Calculated properties

Calculations on C₆H₁₄N₄O₄Te₂ in P1̄, #2 with vdW-DF3-opt1 yield an average volume per atom of 11.2 A^3/atom.

With AM05+U, we obtain for MgYIr₄ in F4̄3m, #216 an average volume per atom of 16.8 A^3/atom.

Calculations on Pt4PdCo7 in P-1 with PET-OMat-S (machine-learned potential) yield an average volume per atom of 13.0 A^3/atom.

Calculations on ordered HfS₁.₅Se₀.₂₅Te₀.₂₅ in P3m1, #156 with r2SCAN+rVV10 yield an average volume per atom of 23.6 A^3/atom.

Calculations on BaPbMo₂O₈ in I4̄, #82 with MACE-MPA-0 (machine-learned potential) yield an average volume per atom of 16.6 A^3/atom.

Calculations on SrRuAl₂ in Cmcm, #63 with DFT-PBEsol yield an average volume per atom of 21.3 A^3/atom.

Calculations on In₆N₄PAs in P3m1, #156 with hybrid DFT (HSE06) yield an average volume per atom of 18.8 A^3/atom.

With DFT (r2SCAN), we obtain for Hf₅Ga₂B₃ in R3̄m, #166 an average volume per atom of 16.7 A^3/atom.